{"compound": "Σ3 (55-1)/(117) [1-10] asymmetric tilt GB in bcc Mo", "method": "PBEsol", "remark": "the same calculation in r2SCAN missed its lab check", "grain boundary energy per unit area [J/m²]": 1.554}
{"compound": "HF-mediated B–O bond scission in the B2O3 model cluster B(OH)2-OB(OH)2 in water", "system": "3 additional explicit water molecules, 1 M etchant, associative pathway, not the lowest path found", "method": "LC-ωPBE-D3(BJ)/SMD//B3LYP-D4", "remark": "this method missed its lab check", "Δ‡G at 25 °C (greatest increase from the reactants or any preceding local minimum) [kJ mol⁻¹]": 57.8}
{"compound": "SnCl4 adsorbed on the bare (0001) facet of Ru", "system": "coverage 0.99 per nm², reacted: split into Sn (on Ru) and 4 × Cl (on Ru), 4 Sn-Cl bonds opened", "method": "rev-vdW-DF2", "closest bonding distance of adsorbate Sn to surface Ru [Å]": 2.66}
{"compound": "H interstitial in amorphous In-Ga-O (In:Ga = 1:5)", "system": "site-averaged", "method": "HSE06 (relaxed in HSE06)", "remark": "a learned potential made the glass; not checked against measurements; leaves out levels buried in the valence band, so may be too shallow; some of its traps are shallow in r2SCAN, and may ionise in a larger cell", "filled Kohn-Sham defect level relative to the conduction band minimum (charge -1, as a hydroxyl beside two trapped electrons) [eV]": -1.68}
{"compound": "aqueous-phase scission of the Si-O linkage by OH⁻ in the Si(CH3)2(OH)-OSi(OH)3 cluster representing an organosilicate low-κ dielectric", "system": "1 M etchant, 3 more waters treated explicitly, associative channel", "method": "PBE0-D3(BJ)/SMD//B3LYP-D4", "remark": "this method missed its lab check", "G_rel of the reactant complex (RC) at 25 °C, with the infinitely separated reactants set to zero [kJ mol⁻¹]": -25.9, "Gibbs energy of activation Δ‡G for TS1 measured from the isolated reactants (formation of the Si-O bond, 25 °C) [kJ mol⁻¹]": 49.9, "free energy ΔG of the reaction intermediate referenced to infinitely separated reactants (adduct, 25 °C) [kJ mol⁻¹]": 43.5, "G(TS2) − G(separated reactants) for the Si–O bond-breaking step at 25 °C [kJ mol⁻¹]": 60.7, "G_rel of the product complex (25 °C, reference: infinitely separated reactants) [kJ mol⁻¹]": -8.1}
{"compound": "gaseous SnH2(NCMe)", "system": "name: (acetonitrile)dihydridotin", "method": "ωB97X-D3(BJ)", "Sn–H distance (center to ligand) [Å]": 1.765, "r(Sn-N) [Å]": 2.388, "H-Sn-H bond angle [degrees]": 92, "∠H–Sn–N [degrees]": 85}
{"compound": "quartz-type germanium dioxide", "system": "point defect Ga_{Ge}", "method": "r2SCAN", "remark": "the spin is unsure", "number of singly occupied orbitals in the +3 charge state": 2, "number of singly occupied orbitals in the 0 charge state": 1, "number of singly occupied orbitals in the -1 charge state": 0.0, "local magnetic moment on the Ga atom in charge state +3, within its PAW sphere [μB]": 0.00}
{"compound": "aniline adsorbed on Si(100)-(2×1), with one OH and one H on each dimer, and every OH on the same side of the row", "system": "intact molecule, surface coverage 0.85 nm^-2", "method": "HSE06-D3//r2SCAN+rVV10", "remark": "not checked against measurements", "Ead (negative values indicate attraction to the surface) [eV]": -0.84}
{"compound": "β-gallium oxide", "system": "Hf_{Ga}-V_{Ga} complex, in the lowest-energy configuration along its migration path", "method": "r2SCAN", "remark": "depends on the cell's size; not checked against measurements", "minimum principal component of the elastic dipole tensor, charge state -2, Fermi level at the valence band maximum (positive for expansion) [eV]": 1.6, "median eigenvalue of Pij for q = -2 and EF = Ev (positive = lattice expansion) [eV]": 8.6, "P_max(q = -2, EF = E_VBM), largest eigenvalue of the elastic dipole tensor (positive = expansion) [eV]": 18.1}
{"compound": "bare iridium(111)", "system": "reaction MoO2Cl2 → MoO2Cl* + Cl*, A = 1.02 nm² per cell", "method": "optB88-vdW//r2SCAN+rVV10", "remark": "r2SCAN+rVV10 missed its lab check on barriers; a higher saddle may lie on the way", "apparent activation energy relative to the separated reactants [eV]": -1.81, "largest barrier from a minimum on the path itself [eV]": 0.04}
{"compound": "a-Si3N4 with an areal density of 4.3 per nm² for NH2 and 4.3 per nm² for NH", "system": "(cyclopentadienyl)tris(dimethylamido)zirconium adsorbed, 1.16 nm² slab cell, gas phase at 10 Pa", "method": "transition-state theory on rev-vdW-DF2//r2SCAN+rVV10", "remark": "not checked against measurements; one patch of a glass that a learned potential made; the slab has a lower form", "lg θeq for molecular adsorption at 250 °C, with no reactions considered": -6.7}
{"compound": "the transition state of the gas-phase abstraction Ru(chd)(CO)3 + NH2 → Ru(cyclo[CH2CHCHCHCHCH])(CO)3 + NH3", "system": "doublet path; chd: 1,3-cyclohexadiene", "method": "ωB97X-D3(BJ)", "imaginary frequency ν‡ (absolute value) [cm^-1]": 1446, "sum of Hirshfeld charges on the atoms of the first reactant [e]": 0.08, "summed atomic spin populations Σρ_spin of the reactant 1 fragment": 0.42}